Calculated properties

Q: What does transition-state theory on r2SCAN+rVV10 (no better than guessing on published processes) give for the initial uptake of bis(tert-butylimido)bis(dimethylamido)molybdenum with no inhibitor on clean Mo(110) vs. hydroxylated m-ZrO2(-111) with 4.5 bridging OH/nm² (p_precursor = 10 Pa) (remark: this method missed its lab check on sticking probabilities; first steps on ideal surfaces, not a film's selectivity; this approach missed its lab check on selectivity; uptake on Mo(110) may be too high)?
A: The lg of the substrate-to-substrate uptake rate ratio, Mo(110) divided by ZrO2, T = 150 °C is 0.0, the lg of the substrate-to-substrate uptake rate ratio, Mo(110) divided by ZrO2, T = 250 °C is 0.0 and the lg of the substrate-to-substrate uptake rate ratio, Mo(110) divided by ZrO2, T = 350 °C is 0.2.